Simulation summary

Q: What does PET-OMAD-S (machine-learned potential) give for tetragonal Hf2NbZn (space group P4/mmm)?
A: The c44 is 54.78 GPa and the polycrystalline Poisson's ratio ν (Hill average) is 0.411.

Task: estimate the PET-MAD-S 1.6 (machine-learned potential) result for trigonal CsF6HfTl (space group P312).
Answer: c44 8.32 GPa, polycrystalline Poisson's ratio ν (Hill average) 0.337, aggregate compressional wave velocity VP 2.161 km s⁻¹, polycrystalline transverse sound velocity 1.071 km s⁻¹ and Debye temperature from elastic wave velocities 125.2 K

Task: estimate the MACE-MPA-0 (machine-learned potential) result for rhombohedral O4SrTe (space group R-3m) (remark: doubtful: the cell is unstable against strain in DFT).
Answer: c44 76.58 GPa, polycrystalline Poisson's ratio ν (Hill average) 0.348, aggregate compressional wave velocity VP 5.404 km s⁻¹, polycrystalline transverse sound velocity 2.607 km s⁻¹ and Debye temperature from elastic wave velocities 366.6 K

Task: estimate the PET-OMAD-S (machine-learned potential) result for rhombohedral KRhSe2 (space group R3m).
Answer: c44 25.16 GPa, polycrystalline Poisson's ratio ν (Hill average) 0.291, aggregate compressional wave velocity VP 4.070 km s⁻¹, polycrystalline transverse sound velocity 2.209 km s⁻¹ and Debye temperature from elastic wave velocities 260.6 K